Simulation summary

Formula  Symmetry  Theory  Remark  Energy of mixing from Cs2PtF4Cl2 and Cs2PtF4Br2 in the I4/mmm structure [meV/atom]
Cs2PtF4BrCl  I4mm  DFT (r2SCAN)  doubtful: the cell and its end members may not have kept one structure  0.815